DFT results

wurtzite SiGe (space group P63mc) was studied in optB88-vdW, where its calculated minimum direct band gap equals 0.481 eV.

Within rev-vdW-DF2, MoSeTe (space group Imm2) (Imm2 order with 65% unlike pairs) is found to have a heat of formation of -0.46 eV atom⁻¹.

PdAuSn8 (space group C222) was studied in GGA-PBE, where its lattice parameter along the a axis equals 6.635 Å, its unit-cell parameter b equals 11.79 Å, its c-axis lattice parameter equals 6.551 Å, its density ρ equals 8.117 g/cm3, its mean nearest-neighbour (NN) spacing equals 2.843 Å and its minimum first-shell coordination distance d_min of Au equals 2.913 Å.

Within HSE, In3AlN4 (space group Pm) (lattice parameters set to In3GaN4 values) is found to have a calculated minimum direct band gap of 1.228 eV.